Simulation summary

compound & symmetry & functional & computed E$_{gap}$ [eV] \\
\hline
GaNbO4 & F-43m & r2SCANh & 6.42 \\